Simulation summary

At the LAK on r2SCAN geometries level, InGaZnO4 (R3m) with Al on 11.1% of the Zn sites (1.4×10²¹ cm⁻³) (crystal with Ga and Zn in separate layers, periodic array of neutral dopants, at the undoped r2SCAN lattice, no spin-orbit coupling) (remark: not checked against measurements) shows a height of the Fermi level above the conduction band bottom for rigid-band doping of the pure crystal to the same free-electron density of 1.309 eV and a Fermi-level DOS of the undoped crystal in the rigid-band approximation (RBA) at the same electron density n of 2.1e+21 per eV per cm³.

According to HSE06-D3(BJ)//r2SCAN+rVV10, the etch step (*N)3Si(NH2) + HF(g) + H2O(g) → (*N)2SiF(NH2) + *NH + H2O(g) (HF breaking the Si-N back bond, with H2O as the proton's relay) on amorphous Si$_3$N$_4$ substrate covered with NH$_2$ at 4.3 per nm² and NH at 4.3 per nm² (at the Si that starts bonded to N at 1.73, N at 1.73, N at 1.79 and N at 1.79 Å, whose 1.79 Å bond breaks, 1.16 nm² cell) (remark: not checked against measurements; a better way to the gas may need less; its edge-sharing tetrahedra may be unusually reactive; one patch of a glass that a learned potential made; one site of one small amorphous model; the surface is metastable, as it has a lower form) has an energy required to desorb the volatile reaction product of 0.53 eV.